First-principles data

Calculations on a C atom (bonded to H, O and 2 C; C-O 1.41 Å, C-C 1.52 Å) of intact adsorbed Ti(OiPr)4 on hydroxylated α-Al2O3(0001) termination with 15.3 μ-OH/nm² (adsorbate coverage of 0.73 per nm²) with r2SCAN ΔSCF on r2SCAN+rVV10 geometries (remark: its lab check passed, but had no case like this) yield a C 1s BE (vs. E_vac of the adsorbate-free surface, one-point calibration to experiment) of 291.58 eV.

With r2SCAN ΔSCF on r2SCAN+rVV10 geometries, we obtain for a C atom (in C8H11O2Si; bonded to 2 C and Si) of the adsorbed product of the step O-H* + SiPh(OMe)3 → O-SiPh(OMe)2* + MeOH on OH-terminated α-cristobalite SiO2(101) bearing 4.9 single Si–OH groups per square nanometer (adsorbate coverage of 0.61 per nm²) (remark: its lab check passed, but had no case like this; the product may have lower forms) a C 1s BE (vs. E_vac of the adsorbate-free surface, one-point calibration to experiment) of 289.90 eV.

Calculations on a C atom (bonded to H, 2 C and Mg; one of 5 alike) of intact adsorbed MgCp2 on Ru(0001) surface with a 1/4 ML p(2×2) oxygen adlayer in hcp hollow sites (adsorbate coverage of 0.99 per nm²) with PBEsol ΔSCF on r2SCAN+rVV10 geometries (remark: its lab check passed, but had no case like this; partly dissociated, with a bond stretched by over 18%) yield a binding energy of the C 1s photoemission line (zero at the Fermi level, calibrated using one measured line) of 284.22 eV.

Calculations on a C atom (bonded to O and Ru; one of 3 alike) of intact adsorbed tricarbonyl(1,3-cyclohexadiene)ruthenium on hydroxylated monoclinic HfO2(-111), with 2.3 terminal OH and 2.3 bridging OH per nm² (coverage 0.76 per nm²) with HSE06 ΔSCF on r2SCAN+rVV10 geometries (remark: its lab check passed, but had no case like this; less sure, as electrons probably drifted into a level that the hole pulls down) yield a C 1s BE (vs. E_vac of the adsorbate-free surface, one-point calibration to experiment) of 293.28 eV.